Pd2Cu [I4/mmm, No. 139], on the lattice of Au2Cu | MS2 | density of states N(E) averaged over approximately E_F ± 0.2 eV 1.409 states/eV per atom | avg. Fermi velocity v_F 2.765 10⁵ m/s
CaAu2Al [P6_3/mmc, No. 194] | r2SCAN meta-GGA | density of states N(E) averaged over approximately E_F ± 0.2 eV 0.337 states/eV per atom
TaNi2Cu [I-4m2, No. 119] | r2SCAN+rVV10 | density of states N(E) averaged over approximately E_F ± 0.2 eV 0.918 states/eV per atom | avg. Fermi velocity v_F 1.988 10⁵ m/s
Ti2O [P4_2/mnm, No. 136] | HSE06 hybrid DFT | density of states N(E) averaged over approximately E_F ± 0.2 eV 0.421 states/eV per atom